Simulation summary

Q: What does DFT (PBEsol) give for the (100) surface of HfO2 (P42/nmc) (9.0 Å film) (remark: doubtful: it includes the strain energy of another functional's geometry)?
A: The surface energy is 1.63 J/m2.

Task: estimate the MACE-MPA-0 (machine-learned potential) result for a B2 ZrRu(110) slab (13.7 Å thick film).
Answer: surface energy 1.86 J/m2